Computed values

Calculations on an F atom (in C5H3F6O2; bonded to C; one of 6 alike) of reacted hexafluoroacetylacetone (enol) (turned into C5H3F6O2 (with H from the slab, on Si)) on hydrogen-passivated Si(111) surface with one H per outermost Si atom (surface coverage 0.87 nm⁻²) with r²SCAN on r²SCAN+rVV10 geometries (remark: other products may be lower) yield a ground-state q_Bader(F) of -0.66 e, a final-state partial charge on F from Bader analysis, including the charge of the core hole of 0.07 e, a core-hole-induced increase in the adsorbate's Bader electron count (overestimates CT) of 0.07 and a max–min spread in initial-state F 1s chemical shifts among like atoms of 0.30 eV.
With r2SCAN, we obtain for wurtzite GaN with 41.7% Sc on the cation sublattice (0 GPa, one Ga28Sc20N48 quasirandom supercell, spatially uniform +P to −P switching through P6_3/mmc) a Ps along c (ΔP/2) of 111.9 μC/cm².
With r²SCAN+rVV10//rev-vdW-DF2, we obtain for the reaction MoH2(Cp)* → MoH(Cp)* + H* on Mo(110) (remark: the same calculation in rev-vdW-DF2 missed its lab check) an activation energy from the adsorbed reactant of 0.38 eV.
With PBEsol + Boltzmann transport with a constant mean free path, we obtain for NiLuGe (Pnma) (structure optimized with r2SCAN, axes chosen so that c > a > b) (remark: not checked against measurements) a relative resistivity change in a transverse magnetic field (orbital effect, averaged over three axes, B times mean free path of 100 T nm) of 2.2 %, a relative resistivity change in a transverse magnetic field (orbital effect, averaged over three axes, B times mean free path of 1000 T nm) of 45 %, an orbital Δρ∥/ρ0 averaged over three axes at Bℓ = 100 T·nm of 1.4 % and an orbital Δρ∥/ρ0 averaged over three axes at Bℓ = 1000 T·nm of 24 %.
Calculations on interstitial Ta in 3C-SiC (F-43m) (charge +3, no free-carrier scattering, 1e20 defects/cm³) with HSE06 (partly with r²SCAN force constants) + T-matrix and Boltzmann transport (remark: the same calculation in r2SCAN missed its lab check on dopants that give free carriers; the defect's scattering is probably a little low; may not be converged in the phonon mesh; from a small supercell, whose images affect the defect strongly; rough, as a distortion around the defect is nearly unstable) yield a lattice contribution to the thermal conductivity at 200 K of 132 W/m-K, a lattice contribution to the thermal conductivity at 400 K of 100 W/m-K and a lattice contribution to the thermal conductivity at 600 K of 81.6 W/m-K.
Calculations on Rh(acac)(CO)2 adsorbed on Rh(211) (acac: acetylacetonate) with rev-vdW-DF2 (remark: some starts fell apart, so it may be short-lived) yield a shortest bond from adsorbate Rh to surface Rh of 2.73 angstrom, a shortest interfacial C–Rh bond, adsorbate C to surface Rh of 1.98 angstrom, a shortest interfacial O–Rh bond, adsorbate O to surface Rh of 2.00 angstrom, a d_max(C-C) within the adsorbate of 1.51 angstrom, an intramolecular Rh–O bond length of the adsorbed species of 2.18 angstrom and a length of the longest C-O bond within the adsorbed species of 1.31 angstrom.
Calculations on C on Si's site near the interface of SiO2 on the polar faces of 4H-SiC (3.2 Å into the 4H-SiC from interface 1, the Si face, (0001), of 4H-SiC against SiO2, at a site bonded to 4 C) with HSE06 (remark: one site in one model; one charge is only metastable; this method missed its lab check; includes rebonding) yield a vertical transition level for charge +1 to 0 above the VBM of 4H-SiC of 1.09 eV, a structural relaxation energy after vertical charging, q = +1 to q = 0 of 1.43 eV and a configuration coordinate displacement ΔQ for the +1/0 transition of 4.6 amu^½ Å.
Calculations on perovskite SrTiO3 with 2 Er for Ti and 1 O vacancy in 4 formula units (lowest arrangement found, stress-free, space group Pm) with DD-PBE0 on r²SCAN+rVV10 geometries (remark: not checked against measurements; 4f levels left out) yield a computed bandgap energy of 4.57 eV.
With PBEsol, we obtain for aluminum at the Σ7 (111) twist boundary in face-centered cubic copper (1.16 nm² per solute atom) (remark: the same calculation in r2SCAN missed its lab check) a minimum segregation energy over all sites, relative to a substitutional site in bulk Cu (negative if bound) of -0.08 eV.
With PBEsol, we obtain for tetragonal (P42/nmc) ZrO2 with Gd on 6.25% of the cation sites and compensating vacancies on 1.56% of the O sites (clamped to the polar phase's (001) plane at +2% biaxial strain, in its own lowest orientation, one quasi-random Zr30Gd2O63 cell) (remark: not checked against measurements; the tetragonal cell is distorted, and is tetragonal only on average; 4f levels left out) a computed bandgap energy (counting any defect levels) of 3.99 eV.
Calculations on a metal with a share of the trapped electrons at an O vacancy (charge 0) in a-InGaZnO4 model prepared by cooling at 270 K/ps with LAK on r²SCAN geometries (remark: such values missed their lab check, which had only other elements; a learned potential made the glass; some sites aren't minima in HSE06; some sites include a lasting rearrangement of the glass) yield a site-averaged magnitude of C_Q for ¹¹⁵In coordinated to 5 O (7 sites) of 234 MHz.
With PBEsol + Boltzmann transport with a constant mean free path, we obtain for CrSi2-type NbGe2 (DFT-r2SCAN optimised crystal structure) (remark: not checked against measurements) a relative resistivity change in a transverse magnetic field (orbital effect, averaged over three axes, B times mean free path of 100 T nm) of 1.3 %, a relative resistivity change in a transverse magnetic field (orbital effect, averaged over three axes, B times mean free path of 1000 T nm) of 41 %, an orbital Δρ∥/ρ0 averaged over three axes at Bℓ = 100 T·nm of 0.62 % and an orbital Δρ∥/ρ0 averaged over three axes at Bℓ = 1000 T·nm of 19 %.
Calculations on Hf0.5Zr0.5O2 + 18.8 at.% Sb (cation basis), orthorhombic Pbca, antipolar, with 4.69% of O sites empty to balance the dopant charge (zero pressure, one Hf13Zr13Sb6O61 SQS) with r2SCAN (remark: not checked against measurements; the antipolar phase is strongly distorted) yield a shortest axis of the pseudocubic unit cell of 5.075 angstrom, a pseudocubic lattice parameter bpc, with apc ≤ bpc ≤ cpc of 5.143 angstrom and a largest of the three pseudocubic cell lengths of 5.316 angstrom.
Calculations on an isolated P⁰–Rb⁰ atom pair (lowest-energy state found, μ > 0 for Rb(δ+) polarity) with scalar-relativistic r²SCAN yield a net electric dipole at a pair distance of 1.8 Å of 6.13 D, a net electric dipole at a pair distance of 2 Å of 6.70 D, a net electric dipole at a pair distance of 2.2 Å of 6.67 D, a net electric dipole at a pair distance of 2.4 Å of 7.72 D and a net electric dipole at a pair distance of 2.6 Å of 8.66 D.
Calculations on Pt(CH2CHCH2)2 + HCOOH → Pt(CH2CHCH2)(HCOO) + CH3CHCH2 (gas-phase protonolysis) with ωB97X-D3(BJ) yield a new Pt–O bond length in the first product of 2.16 angstrom, a first-product Mayer bond order for the newly created Pt–O bond of 0.79, a charge on Pt in the first product from Hirshfeld population analysis of 0.33 e, a new H–C bond length in the second product of 1.10 angstrom and a Mayer bond order between the newly bonded H and C atoms in the second product of 0.96.
With DD-PBE0 on HSE06 geometries, we obtain for a vacancy–vacancy defect pair (VO–VO) in monoclinic ZrO2 (charge +1, spin 1/2, on the O site with 4 Zr at a mean 2.21 Å and the O site with 3 Zr at a mean 2.09 Å, about C1 symmetry, nucleus: Zr with 6 O at 2.05 to 2.18 Å, 4.14 Å from the atom with the most spin) (remark: hardly checked against measurements for such a metal; the orbital term is left out, and may be large; the isotropic part lacks core polarization) an anisotropic component (A∥ − A_iso)/2 of the ⁹¹Zr hyperfine tensor of -8.88 MHz.
With a collision-limit estimate on CCSD(T)//PBE0-D3(BJ) with Lindemann falloff, we obtain for the gas-phase reaction MoO3 → MoO2 + O (remark: not checked against measurements; a large T1 diagnostic) a log10 of an upper bound on the rate constant in s⁻¹ at 300 °C, in 100 Pa of N2 of -38.2.
With rev-vdW-DF2, we obtain for the reaction CH2C(C)CH2O* + O* → CH2C(C)CHO* + OH* on Ru(10-15) (remark: not checked against measurements) a ΔE_rxn (species adsorbed separately) of 0.10 eV.
With transition-state theory on rev-vdW-DF2//r²SCAN+rVV10, we obtain for the reaction O-H* + Hf(NMe2)4 → O-Hf(NMe2)3* + HNMe2 (Hf(NMe2)4 = tetrakis(dimethylamido)hafnium) at a full inhibitor layer of methanesulfonic acid (bound by MeSO3H + OH* → CH3SO3* + H2O; 3.4 per nm²), less one molecule per cell, on amorphous SiO2 with 4.1 OH/nm² (cell footprint 1.45 nm², gas pressure set to 10 Pa) (remark: not checked against measurements; an unconfirmed saddle; one patch of a glass that a learned potential made; the slab has a lower form; with estimated vibrations) a log10(net TOF / s⁻¹) at 150 °C, without competing reactions of -0.5, a log10(net TOF / s⁻¹) at 250 °C, without competing reactions of -1.5 and a log10(net TOF / s⁻¹) at 350 °C, without competing reactions of -2.1.
With transition-state theory with Eckart tunneling on ωB97M-V//ωB97X-D3(BJ), we obtain for the gas-phase protolysis Ir(MeCp)(chd) + HCl → Ir(chd)Cl + MeCpH (MeCpH: 1-methylcyclopentadiene, chd: 1,3-cyclohexadiene) (remark: this method missed its lab check on rates) a log10 of the per-collision reaction probability at 100 °C in the high-pressure limit of -21.1, a log10 of the per-collision reaction probability at 200 °C in the high-pressure limit of -17.6, a log10 of the per-collision reaction probability at 300 °C in the high-pressure limit of -15.3 and a log10 of the per-collision reaction probability at 400 °C in the high-pressure limit of -13.6.
With r²SCAN+rVV10, we obtain for a freestanding (010)-oriented antipolar Pbca Hf0.5Zr0.5O2 thin film with a thickness of 6 cation layers (indexed on a 10.0 × 5.2 × 5.1 Å cell, Hf and Zr in alternate planes, in-plane lattice relaxed, with areas as cut, bare) (remark: not checked against measurements; the k-mesh can miss a band edge) a bulk-referenced EA on the higher-vacuum-level side of the slab of 4.64 eV and a bulk-based EA of the surface with the lower E_vac of 3.80 eV.
Calculations on the formation of the RuO⁺/I⁻ ion pair in electron collisions with free RuOI molecules with CCSD(T)//ωB97X-D3(BJ) (remark: not checked against measurements; some of this molecule's thresholds have a large triples correction; a ground state's spin is unsure; spin-contaminated) yield a 0 K thermochemical limit for the reaction of 8.10 eV.
Calculations on TiN(111) with a full layer of O in place of the next N layer, with adsorbed HBr (non-dissociative adsorption, θ = 1.08 nm⁻²) with rev-vdW-DF2 (remark: not checked against measurements; an idealized termination) yield an energy of adsorption, negative when adsorption is favorable of -0.17 eV.
Calculations on an O atom (bonded to 2 In, 1 Ga and 1 Zn; 2.92 Å from the defect) at interstitial H (charge -1; as a hydroxyl; nearest metals Zn at 2.4 Å, In at 2.5 Å, In at 2.5 Å, In at 2.6 Å and In at 2.9 Å) in amorphous In-Ga-Zn oxide (In:Ga:Zn = 2:3:1) with r2SCAN (remark: such values missed their lab check; a learned potential made the glass; metals trap two of the electrons, and in HSE06 such forms are almost never as stable as charge +1; includes a lasting rearrangement of the glass) yield a NQCC C_Q for ¹⁷O of 1.84 MHz and a ηQ of 0.72.
With HSE06-D3(BJ)//r²SCAN+rVV10, we obtain for the reaction [C5H7O2]* + HfCp2Cl2 → Cl* + [C5H7O2]Hf(C5H5)2Cl (HfCp2Cl2 = dichlorobis(cyclopentadienyl)hafnium) at a full inhibitor layer of acetylacetone (enol) (bound by Hacac + NH2* → C5H7O2* + NH3; 3.4 per nm²), less one molecule per cell, on amorphous Si3N4, surface groups: 4.3 NH2/nm² + 4.3 NH/nm² (1.16 nm² surface unit cell) (remark: not checked against measurements; its edge-sharing tetrahedra may be unusually reactive; one patch of a glass that a learned potential made; the slab has a lower form) a ΔE, separated reactants → separated products of 1.01 eV.
Calculations on the reaction Al-N + H2 → Al-H + H-N of one molecule with one Al-N bond in amorphous-phase AlN (one reaction site selected for a low transition state, bond length 2.09 Å, 4 N on the attacked Al, 4 Al on the leaving N, angles to that bond at N of 107°, 107° and 130°) with PBE0-D3(BJ) on r²SCAN+rVV10 geometries (remark: a learned potential made the glass; the molecule falls apart with no barrier) yield a computed product-state energy gap of the cell at the Gamma point of 4.63 eV.
Calculations on the reaction Si-F + HF → Si-F + HF of one molecule with one Si-F bond in FSG (SiOF) with 7 at.% F (modeled as Si36F8O68) (at one 1.58 Å bond picked for a low transition state, with the attacked Si bonded to F at 1.58, O at 1.60, O at 1.61 and O at 1.61 Å, and the leaving F to Si at 1.58 Å, the 2nd of 2 such, at the transition state) with r²SCAN+rVV10 (remark: the glass is a bond-switching model) yield an imaginary frequency (rest of the glass fixed) of 459 cm⁻¹, a Si(attacked)–F(leaving) distance of 1.89 angstrom, a distance of the molecule's fluorine atom from the attacked silicon atom of 1.83 angstrom, an internuclear distance r from the transferred H to the F of the attacking molecule of 1.22 angstrom and a separation between the departing fluorine and the hydrogen being transferred of 1.11 angstrom.
With PBE0-D3(BJ), we obtain for the gas-phase reaction CdMe2 → CdMe + Me a d(Cd-C) to the leaving ligand in the reactant of 2.111 angstrom, a Σ(Wiberg-Mayer bond orders) to the leaving ligand of 0.56, a compliance-based force constant of the bond that breaks of 196 N/m, a Σq_Bader over the atoms of the leaving ligand, reactant state of -0.37 e and a vertical electronic dissociation energy (unrelaxed fragments) of 307 kJ mol⁻¹.
Calculations on the gas-phase protolysis InCp + HCOOH → In(HCOO) + CpH with PBE0-D3(BJ)//ωB97X-D3(BJ) (remark: the same calculation in ωB97M-V missed its lab check on activation energies) yield a Δ‡H at 298 K (singlet PES, referenced to separated reactants) of 36.4 kJ mol⁻¹.
Calculations on an anatase cell of 8 TiO2 units with 4 Sc and 4 Ta occupying Ti positions (lowest-energy config. found, stress = 0, SG P2/c, ideal anatase axes, a ≤ b) with r²SCAN+rVV10 (remark: not checked against measurements) yield a cell length a of 3.925 angstrom, a b-axis lattice constant of 3.925 angstrom, a c-axis lattice constant of 10.184 angstrom, a cell volume per formula unit of 39.21 Å^3 and a maximum lattice angle deviation from 90° of 0.6 degrees.
With LDA, we obtain for CaTiO3 perovskite ((001) film clamped to the lattice of SrMoO3, space group Pmn21, pseudocubic axes a ≤ b, single domain at 0 K and fixed strain) (remark: the same calculation in r2SCAN+rVV10 missed its lab check; the cell is polar, so this may be a frozen ferroelectric's response; r2SCAN+rVV10 overestimates undoped CaTiO3's permittivity) a lowest principal value of the static dielectric constant κ of 33.4, a median eigenvalue of the static permittivity tensor εs of 41.9 and a static dielectric constant κ along the highest-permittivity principal axis of 43.1.
With ωB97M-V//ωB97X-D3(BJ), we obtain for the reactant adduct of the vapor-phase abstraction step NbF5 + SiCl3 → NbF4 + SiCl3F (multiplicity = 2) (remark: not checked against measurements) an enthalpy relative to the separated reactants at 298 K of -20.0 kJ mol⁻¹.